Computed values

crystal	system	functional	remark	length of the new H-Mo bond in the product [Å]
model native oxide of Mo: a-MoO3, 4.1 OH nm⁻²	reaction C4H9S* + H2 → BuSH + H* at a full inhibitor layer of butanethiol (bound by BuSH + OH* → C4H9S* + H2O; 4.1 per nm²), A = 1.46 nm² per cell	r2SCAN+rVV10	one patch of a glass that a learned potential made	1.89